{"compound": "6R-TaSe2", "space_group": "R3m", "system": "Ca substituting for Ta (site 2 of 2), 1 in 8", "method": "r2SCAN+D3(BJ)", "density of states within about 0.4 eV of the Fermi level [states/eV per atom]": 0.436}
{"compound": "Mo3 Ta1 Ti2", "space_group": "P3m1, #156", "system": "neutral Ti on the Ta site (TiTa), 36-atom cell", "method": "r²SCAN", "density of states within about 0.4 eV of the Fermi level [states/eV per atom]": 0.996}
{"compound": "Fe2 Os1 Ru1 Sn2 Zr2", "space_group": "P-42m, #111", "method": "AM05", "density of states within about 0.4 eV of the Fermi level [states/eV per atom]": 0.385}
{"compound": "Pt3 Ti5", "space_group": "Cmmm, #65", "method": "r²SCAN", "density of states within about 0.4 eV of the Fermi level [states/eV per atom]": 1.151}
{"compound": "Ca3 Ga8 Ni3", "space_group": "P-1, #2", "system": "Si substitutional on Ga (SiGa) (7-fold site), 1 in 16", "method": "r²SCAN", "density of states within about 0.4 eV of the Fermi level [states/eV per atom]": 0.340}
{"compound": "Au1 Mg4 Pt1 Rh2", "space_group": "R-3m, #166", "system": "neutral vacant Pt site (VPt), 32-atom cell", "method": "HSE", "density of states within about 0.4 eV of the Fermi level [states/eV per atom]": 0.195}
{"compound": "Hf3AuN", "space_group": "R-3m", "method": "r2SCAN+SOC", "density of states within about 0.4 eV of the Fermi level [states/eV per atom]": 0.541}
{"compound": "Al4 Ta1 Ti1", "space_group": "I-4m2, #119", "system": "neutral N at an interstitial site (N_i), 24-atom cell", "method": "r2SCAN+D3(BJ)", "density of states within about 0.4 eV of the Fermi level [states/eV per atom]": 0.469}
{"compound": "CeMnSi", "space_group": "P4/nmm", "method": "TM", "density of states within about 0.4 eV of the Fermi level [states/eV per atom]": 1.791}
{"compound": "Br3 Cl3 V2", "space_group": "P-62m, #189", "system": "Mg substitutional on vanadium (Mg_V), 1 in 6", "method": "r2SCAN+D3(BJ)", "density of states within about 0.4 eV of the Fermi level [states/eV per atom]": 0.455, "spin polarisation near the Fermi level [%]": 99.95, "net spin moment of the cell [μB]": 9, "largest spin moment on one atom [μB]": 1.957}
{"compound": "As1 Hf1 P1 Zr1", "space_group": "P-3m1, #164", "system": "Ta substitutional on Hf (TaHf), 1 in 8", "method": "GGA-PBEsol", "density of states within about 0.4 eV of the Fermi level [states/eV per atom]": 0.260}
{"compound": "Cu3 Ni2 Sc3", "space_group": "P-62m, #189", "method": "GGA-PBEsol", "density of states within about 0.4 eV of the Fermi level [states/eV per atom]": 0.715}
{"compound": "Pd3Ag", "space_group": "Cmmm", "system": "Zn substituting for Pd (next to 4 Ag and 8 Pd), 1 in 27", "method": "DFT-LDA", "density of states within about 0.4 eV of the Fermi level [states/eV per atom]": 1.039}
{"compound": "C2 Mg1 Zr3", "space_group": "P6_3/mmc, #194", "system": "B substitutional on C (BC), 1 in 12", "method": "GGA-PBEsol", "density of states within about 0.4 eV of the Fermi level [states/eV per atom]": 0.580}
{"compound": "Cu2 Ga1 Ru1 Sc4", "space_group": "R-3m, #166", "method": "HSE", "density of states within about 0.4 eV of the Fermi level [states/eV per atom]": 0.454}
{"compound": "Al5 Mo1 Nb1 Ti1", "space_group": "P4/mmm, #123", "system": "neutral vacant Al site (VAl) (next to 6 Al, 2 Mo, 2 Nb and 2 Ti), 32-atom cell", "method": "rev-vdW-DF2", "density of states within about 0.4 eV of the Fermi level [states/eV per atom]": 0.581}